1. amorphous InGaZnO4, In atom (bonded to 6 O; 3.66 Å from the defect) at interstitial H (charge -1; as H on metal; nearest metals Zn at 1.6 Å, Zn at 1.7 Å, Ga at 2.5 Å, Ga at 2.8 Å and In at 3.5 Å): r2SCAN (remark: such values missed their lab check, which had only other elements; a learned potential made the glass; usually not the lowest form at this charge; includes a lasting rearrangement of the glass) C_Q(¹¹⁵In) 145 MHz, asymmetry parameter η of the electric field gradient tensor 0.31